Simulation summary

Co2 Mo1 Ru1 in #25 was studied in r²SCAN + spin-orbit coupling, where its magnetocrystalline anisotropy K equals 0.18 MJ/m³ and its anisotropy energy E_ani equals 0.028 meV per magnetic atom. Within r²SCAN + spin-orbit coupling, Co3 Ga4 in #166 is found to have a magnetocrystalline anisotropy K of 0.53 MJ/m³ and an anisotropy energy E_ani of 0.099 meV per magnetic atom. WFe2Pt3 in P4/mmm was studied in r²SCAN + spin-orbit coupling, where its magnetocrystalline anisotropy K equals -0.48 MJ/m³ and its anisotropy energy E_ani equals -0.13 meV per magnetic atom. Al1 Ni9 Zn2 in #123 was studied in r²SCAN + spin-orbit coupling, where its magnetocrystalline anisotropy K equals -0.015 MJ/m³ and its anisotropy energy E_ani equals -0.0013 meV per magnetic atom. Within r²SCAN + spin-orbit coupling, Co2 Fe1 Ir9 in #123 is found to have a magnetocrystalline anisotropy K of 4.66 MJ/m³ and an anisotropy energy E_ani of 1.6 meV per magnetic atom. Within r²SCAN + spin-orbit coupling, Cr2Pt9Au in P4/mmm is found to have a magnetocrystalline anisotropy K of -1.68 MJ/m³ and an anisotropy energy E_ani of -0.95 meV per magnetic atom. Within r²SCAN + spin-orbit coupling, Al2 V5 W1 in #115 is found to have a magnetocrystalline anisotropy K of -0.18 MJ/m³ and an anisotropy energy E_ani of -0.12 meV per magnetic atom. Within r²SCAN + spin-orbit coupling, Cr2 Fe1 N1 Rh1 in #25 is found to have a magnetocrystalline anisotropy K of 0.32 MJ/m³ and an anisotropy energy E_ani of 0.040 meV per magnetic atom. Co4Ni5 in I4/m was studied in r²SCAN + spin-orbit coupling, where its magnetocrystalline anisotropy K equals -0.076 MJ/m³ and its anisotropy energy E_ani equals -0.0051 meV per magnetic atom. Al2 Co1 Mn1 in #139 was studied in r²SCAN + spin-orbit coupling, where its magnetocrystalline anisotropy K equals 0.15 MJ/m³ and its anisotropy energy E_ani equals 0.045 meV per magnetic atom. Co9 Nb2 W1 in #123 was studied in r²SCAN + spin-orbit coupling, where its magnetocrystalline anisotropy K equals 0.037 MJ/m³ and its anisotropy energy E_ani equals 0.0036 meV per magnetic atom. Within r²SCAN + spin-orbit coupling, Cr1 Ir2 Mg1 in #123 is found to have a magnetocrystalline anisotropy K of 1.12 MJ/m³ and an anisotropy energy E_ani of 0.39 meV per magnetic atom.